solid Cr(C9H10O)(CO)3 (C9H10O has SMILES CC1COc2ccccc21), molecular crystal, space group C2/c, 8 formula units per primitive cell by rev-vdW-DF2 → mass density 1.616 g cm⁻³, lattice parameter (unique axis) 7.431 Å
cubic W (tungsten) (#229), S randomly substituted for W, concentration of 3.0 per 100 host sites by DFT (PBEsol) → mass density 19.2 g cm⁻³, volume dilatation referred to a perfect lattice of as many sites (uncertain by no less than 0.5 percentage points) -0.3 %
solid Cu(hfac)2(C4H4N2) (C4H4N2 has SMILES c1cncnc1), molecules joined by long bonds, space group I41cd, 8 formula units per primitive cell by rev-vdW-DF2 → mass density 2.000 g cm⁻³, lattice constant a 18.337 Å, lattice constant c 22.038 Å
polar orthorhombic ZrO2 (space group Pca2_1) with 6.25% of the cations replaced by Ge and 6.25% by Ti, stress-free, Zr28Ge2Ti2O64 SQS supercell, one configuration by r2SCAN+rVV10 (remark: the polar phase is strongly distorted) → ρ 5.860 g cm⁻³, effective frequency of the polar phonons 258 cm^-1
orthorhombic NiSi (nickel monosilicide) (#62), Sn randomly substituted for Si, Si-site fraction 24%, overall site fraction 12.0/100 by DFT (PBEsol) → mass density 6.96 g cm⁻³, volume dilatation referred to a perfect lattice of as many sites (uncertain by no less than 0.5 percentage points) 9.3 %
monoclinic Hf0.5Zr0.5O2, space group P21/c, with Mg on 6.25% and Ta on 12.5% of cation sites, stress-free, Hf13Zr13Ta4Mg2O64 SQS supercell, one configuration by r2SCAN+rVV10 → ρ 8.066 g cm⁻³, effective frequency of the polar phonons 344 cm^-1
solid Cu3(C11H24N3)2(NMe2) (C11H24N3 has SMILES CN(C)C(=NC(C)(C)C)[N-]C(C)(C)C), crystalline molecular solid, P21/c symmetry, primitive-cell Z = 4 by rev-vdW-DF2 → mass density 1.370 g cm⁻³, lattice parameter (unique axis) 15.569 Å
tetragonal (P42/nmc) ZrO2 with Eu on 12.5% of the cation sites and compensating vacancies on 3.12% of the O sites, stress-free, one quasi-random Zr28Eu4O62 cell by r2SCAN+rVV10 → ρ 6.300 g cm⁻³
P42/nmc tetragonal Hf0.25Zr0.75O2, Ga on 6.25% of cation sites, compensating O vacancies on 1.56% of O sites, stress-free, Zr23Hf7Ga2O63 SQS supercell, one configuration by r2SCAN+rVV10 → ρ 7.020 g cm⁻³, effective frequency of the polar phonons 204 cm^-1
monoclinic HfO2, space group P21/c, with Sc on 6.25% and V on 6.25% of cation sites, stress-free, Hf28Sc2V2O64 SQS supercell, one configuration by r2SCAN+rVV10 → ρ 9.484 g cm⁻³, effective frequency of the polar phonons 321 cm^-1
Rh (Fm-3m), randomly placed Cu atoms on Rh sites, 12.0 per 100 lattice sites by DFT (PBEsol) → mass density 12.3 g cm⁻³, volume dilatation referred to a perfect lattice of as many sites (uncertain by no less than 0.5 percentage points) -1.4 %
Y/P co-doped tetragonal HfO2 (P42/nmc) with 6.25% Y and 6.25% P on the cation sites, stress-free, Hf28Y2P2O64 SQS supercell, one configuration by r2SCAN+rVV10 (remark: the tetragonal cell is distorted, and is tetragonal only on average) → ρ 9.750 g cm⁻³, effective frequency of the polar phonons 242 cm^-1